At the r2SCAN+rVV10 level, the (100) surface of Sc3PdGe3 [C2/m] (9.5 Å film) shows a work function of 3.78 eV.